First-principles data

With r2SCAN, we obtain for Pt5Rh3 [I4/mmm] (remark: doubtful) a ΔE_mix vs. Fm-3m Rh and Fm-3m Pt of -16.70 meV per atom.

With PBEsol, we obtain for Pt3Rh5 [I4/mmm] (remark: doubtful) a ΔE_mix vs. Fm-3m Rh and Fm-3m Pt of -15.73 meV per atom.